Calculated properties

- MgHgCdSe3 (P3m1), fixed MgHgCdS3 cell: GLLB-SC electron effective mass 0.11 mₑ
- ZnCdSe4 (P21/c): r²SCAN electron effective mass 0.35 mₑ
- SiGeC2 (P3m1), at 8 gigapascals: mBJ (remark: doubtful: the result may have an error that comes from the set-up or the analysis) electron effective mass 0.45 mₑ
- SrZrSe3 (Pnma), -1% strain applied along the [001] axis: r²SCAN electron effective mass 0.53 mₑ
- rhombohedral KNbO3 (R3m), +2.25% shear strain between [11-20] and [1-100]: HSE06 electron effective mass 0.69 mₑ
- InGaAl3Sb5 (Cm), under biaxial strain of +0.8% in the (001) plane: GAM (remark: doubtful: the gap is so narrow that the bands may be inverted) electron effective mass 0.02 mₑ
- C6H5I2N (P212121): HSE06+D3(BJ) (remark: doubtful) electron effective mass 2.11 mₑ
- C28H30O2S2 (P-1): vdW-DF2 electron effective mass 1.87 mₑ